Simulation summary

tetragonal GaAuTe2 (space group I-42d) was studied in MACE-MPA-0 (machine-learned potential), where its wavenumber of the lowest-lying optical phonon at the Brillouin zone centre (negative if imaginary) equals 25.86 cm^-1.
orthorhombic TiAgKRbOF5 (space group Imm2) was studied in HSE06, where its wavenumber of the lowest-lying optical phonon at the Brillouin zone centre (negative if imaginary) equals -58.81 cm^-1.
trigonal AlLiO2 (space group P3m1) was studied in HSE06, where its theoretical E_g equals 7.6 eV.
Within r²SCAN, monoclinic TaInO4 (space group C2/m) (-0.75% uniaxial strain along [010]) is found to have a cell length a of 13.31 Å, a b-axis lattice constant of 3.860 Å, a c lattice constant of 6.957 Å, a mass per unit volume of 7.012 g/cm3, an avg. NN distance r_NN of 1.942 Å and a distance from tantalum to the closest atom in its first coordination shell of 1.814 Å.